Calculated properties

## reaction Rh(cod)(Cp)* → Rh(cod)* + (Cp)* on Rh(111) precovered with 7.6 O per nm², 1.57 nm² cell, cod: 1,5-cyclooctadiene
RPBE//rev-vdW-DF2 results
remark: the layer rearranges into a higher form than its reference, and a lower one may exist; the layer has a lower arrangement that the search missed; the search may have missed a lower arrangement of the layer; the path may rise further; only an estimate, as no saddle converged; the reactant is unbound in this method, so this means little
activation barrier relative to the adsorbed reactant: 0.85 eV

## zinc-blende ZnSe, B substitutional on Se (BSe)
DD-RSH-CAM results
r_min(B–Se), charge state q = +3: 1.98 angstrom
Δr(B) from the lattice site, q = +3: 2.38 angstrom

## beta-Ga2O3 (C2/m), Ca on Ga's site next to Hf on Ga's site, charge +1, spin 1/2, on the Ga site with 6 O at a mean 2.00 Å and the Ga site with 6 O at a mean 2.00 Å, about C1 symmetry, nucleus: Hf with 6 O at 1.96 to 2.16 Å, part of the defect, 5.16 Å from the atom with the most spin
hybrid DFT (HSE06) results
atomic spin population (Voronoi partitioning): 0.000 electrons

## a free-standing (101) film of 8 cation layers cut from polar orthorhombic (Pca21) Hf0.5Zr0.5O2, polar axis c, Hf and Zr in alternate planes, with 1 × (O replaced by 2 F) on each face per 37 Å² cell
r²SCAN+rVV10 results
remark: not checked against measurements; includes the effect of the field from its faces' net charge; the bare film is only metastable; it may have no barrier to the lower form; only metastable
reaction energy relative to the bare film per O replaced by 2 F, consuming HF and releasing H2O (negative if favorable): -3.333 eV

## amorphous In-Zn-O with In:Zn = 1:1, O atom (bonded to 2 In and 2 Zn; 2.75 Å from the defect) at an O vacancy (charge +2; the missing O was bonded to 2 In and 2 Zn; nearest metals In at 2.2 Å, Zn at 2.3 Å, Zn at 2.5 Å, In at 2.7 Å and Zn at 2.9 Å)
DFT (r2SCAN) results
remark: not checked against measurements; a learned potential made the glass; includes a lasting rearrangement of the glass; without the cell's charged background, about 0.2 eV higher per unit of positive charge; with the core hole its sign may differ
ΔE_B(O 1s, initial state) with respect to the pristine-film O average: 0.38 eV
initial-state O 1s core-level binding energy shift relative to the same atom in the defect-free structure: 0.07 eV

## ferroelectric LiTaO3 (R3c), B on Li's site
DD-RSH-CAM results
remark: a charge may not be stable
(+/2+) charge transition level below the CBM: 0.85 eV

## hydroxylated monoclinic HfO2(-111), with 2.3 terminal OH and 2.3 bridging OH per nm², reaction O-H* + O-SiH2(NEt2)* → (O)2SiH2* + HNEt2 (later ligand exchange; following O-H* + SiH2(NEt2)2 → O-SiH2(NEt2)* + HNEt2; the grafted Si is bonded to one O of the surface), 1.31 nm² cell
rev-vdW-DF2//r²SCAN+rVV10 results
remark: not checked against measurements; other bonds change too
reaction energy to the separated products: 1.15 eV
energy change to the adsorbed products, before desorption: 0.45 eV
desorption energy of the gas-phase product: 0.70 eV

## AlH(EtCp) adsorbed on Al-terminated NiAl(100)
r²SCAN+rVV10//rev-vdW-DF2 results
remark: the same calculation in rev-vdW-DF2 missed its lab check; an adsorbate's ring lies on the surface, and has nearly left its metal; some starts fell apart, so it may be short-lived
ΔE_f (vs. Al(s), CH4(g), H2(g)): 5.52 eV

## freestanding (0001)-oriented film of wurtzite GaN (P63mc, 6 cation layers thick), 2×2 slab, 1 × (N³⁻ adsorbed on the +P side, N³⁻ vacancy on the −P side) per 35 Å²
r²SCAN+rVV10 results
remark: not checked against measurements; unsure, as the film's gap is nearly or fully closed in r2SCAN+rVV10
γ_surf (mean of both faces): 3.0 J/m²
energy above the bulk wurtzite phase (P63mc): 554.3 meV per cation
reaction energy ΔE_r for placing charges on the bare slab's two surfaces (per pair, exothermic if negative): -2.073 eV
vacuum level difference between the polar faces (positive minus negative): -1.10 eV

## amorphous In-Ga-Zn oxide (In:Ga:Zn = 2:1:3), O atom (bonded to 3 Zn at 1.81 to 1.94 Å), defect-free, quenched sample 5
HSE06 on r²SCAN geometries results
remark: such values missed their lab check; a learned potential made the glass
C_Q (e²qQ/h) of ¹⁷O: 4.98 MHz

## diamond(111), with one H on each top C atom, after replacing 13.7 H per nm² by F, surface area of 0.88 nm² per cell
r²SCAN+rVV10 results
remark: this method missed its lab check on level shifts
VBM of the upper half of the slab vs. vacuum: -7.36 eV

## magnesium oxide MgO (Fm-3m), H–F defect pair (H_i–F_O), charge +1, spin 1/2, about C3v symmetry, nucleus: F with 1 H at 1.98 Å and 3 Mg at 2.05 Å, part of the defect, 1.98 Å from the atom with the most spin
r²SCAN on HSE06 geometries results
remark: this charge is never the stable one
atomic spin population (Voronoi partitioning): 0.049 electrons